First-principles data

Q: What does PBE give for CaCd2Sb2 (P-3m1)?
A: The calculated band gap is 0.11 eV.